Formula; Symmetry; System; Method; Calculated band gap E_g [eV]; experimental value
V₂Ni₂BaO₈; R3̄, No. 148; -; GGA-PBEsol; 0.98; -
HfZrSiO6; P3m1; on the lattice of HfZrTiO6; vdW-DF-cx; 2.42; -
eta-Fe₅Si₃; -; -3.6% biaxial strain in (0001), no Poisson relaxation; r²SCAN; 0.00; unstrained Fe5Si3 (P63/mcm): band gap = 0 eV (metallic, no gap)
WMo₂NbSe₈; Pmm2, No. 25; +1.5% biaxial strain in (010), no Poisson relaxation; rVV10; 0.00; -
ordered In₀.₅Ga₀.₅P; P3m1, No. 156; (0001) in-plane biaxial strain of +1.2%; GW (G₀W₀@LDA); 1.14; unstrained In0.5Ga0.5P (alloy, F-43m): band gap = 1.85 eV (direct)
BiAg₂SbO₆; R3, No. 146; -; MS2; 0.00; -
ordered Sn₀.₅Ge₀.₅O; Cm, No. 8; -; rev-vdW-DF2; 1.59; -
Ca2SSe; P-6m2; -; HSE06@PBE; 3.64; -
In2SeS; Cm; -; LDA; 0.32; -
MgPb₂Se₂Te; P3̄m1, No. 164; -; GGA-PBEsol; 0.35; -
zinc-blende InP; F-43m; -; PBE+D3(BJ); 0.64; band gap = 1.35 eV (sphalerite, at Γ)
HfTi3O8; C222; +3% biaxial strain in the (100) plane, other dimensions held; LDA; 2.18; -